First-principles data

Formula; Space group; Case; Method; Remark; Electron band mass [m_0]
RbNaTeBr6; P312; -; DFT (PBEsol); -; 1.43
ScInN2; P3m1; -; r2SCAN+D3(BJ)-ATM; -; 0.23
InGeS3; C2/m; -; HISS; -; 0.31
KNaPdSe₂; Cmc2₁; -; DFT (r2SCAN); -; 0.62
KNaZnSe₂; C2/c; -; hybrid DFT (HSE06); -; 0.24
SrTeF₆; C2/m; -; DFT (PBEsol); doubtful; 1.13
Al₅NAs₄; Cm; -; HISS; doubtful; 0.44
USeO5; P21/m; -; HISS; doubtful; 4.99
Y₄Ag₄TeSe₇; P3m1; -; DFT (r2SCAN); -; 0.52
HfZrS₃Se; C2/m; 2D form, 1L nanosheet; HSEsol; -; 0.38
RbK₄F₅; C2/m; -; DFT (r2SCAN); -; 0.53
SnSiGe₂Se₈; C2; -; GLLB-SC; doubtful; 0.40
MgZn₂Hg₂S₃Se₂; C2; -; N12; -; 0.11
RhSbO₄; P2₁/c; -; r2SCAN+rVV10; -; 0.96
Ba₂CN₂I₂; C2/m; -; vdW-DF2; -; 0.85
RbMgP; P4/nmm; -; TPSS; -; 0.20
Be₄SO₃; Imma; -; DFT (r2SCAN); -; 0.55
InGa₃AlP₄Sb; Pm; -; MS0; doubtful: the gap is so narrow that the bands may be inverted; 0.12
Tl2LiAgIBrCl2; Pmm2; -; vdW-DF-C09; -; 0.75
Hf₂ZrSnS₈; C2/m; 2D form, 1L nanosheet; DFT (LDA); -; 0.35
HgAl₂SnO₆; R3̄; -; SCAN+rVV10; -; 0.32
Fr₂PdH₆; Fm3̄m; -; MS1; -; 1.10
Ga₂TeS; C2/m; -; HISS; -; 0.30
Na₅AuBr₂Cl₂; C2/m; -; DFT (PBEsol); -; 0.57